{"compound": "NiSn₂ intermetallic", "space_group": "Fm3̄m, #225", "system": "(110) face, no spin", "method": "r²SCAN", "work function φ [eV]": 4.48}
{"compound": "AlB2-type MgB₂(0001) slab", "space_group": "P6/mmm, #191", "method": "r²SCAN", "work function φ [eV]": 3.59}